DFT results

When the neutral zirconium vacancy (site 1 of 4) in Zr8C4O [#115] (pure-element reservoirs, 26-atom supercell) is calculated with PET-OMat-S (machine-learned potential), the energy of formation is 4.00 eV.
When the neutral oxygen vacancy (site 4 of 5) in Sn3GeO5 [#4] (pure-element reservoirs, 36-atom supercell) is calculated with SevenNet-l3i5 (machine-learned potential), the energy of formation is 3.12 eV.
We ran DFT-PBEsol on the (100) surface of RbO8 [C2/m] (10.5 Å film) and found that its electronic density of states near the Fermi level (within about 0.2 eV) is 0.411 states/eV per atom.
When a 2D sheet of CdCl2-type CoCl2 (1L nanosheet) is calculated with DFT (LDA), the magnetic moment is 1.00 μB per atom.
We ran MACE-MPA-0 (machine-learned potential) on a sulfur substitutional on phosphorus in Rb4CdP2 [#166] (1 in every 8 substituted) and found that its energy of substitution is -1.30 eV.
We ran SOGGA on an antimony substitutional on germanium in Ag2FeGeSe4 [#6] (1 in every 4 substituted) (remark: doubtful: it includes the strain energy of another functional's geometry) and found that its energy of substitution is 0.63 eV.
We ran r2SCAN+SOC on neutral titanium on the niobium site (site 2 of 5) in TiNb14Al [#123] (32 atoms/cell) and found that its electronic density of states near the Fermi level (within about 0.4 eV) is 1.190 states/eV per atom.
When a barium substitutional on cesium in Cs2PtF4Cl2 [#139] (1 in every 8 substituted) is calculated with DFT (r2SCAN), the length of lattice vector a is 6.935 Å, the lattice constant c is 8.237 Å, the mean distance between the dopant and its 12 nearest neighbours is 3.098 Å and the relative change in volume per atom is -3.407 %.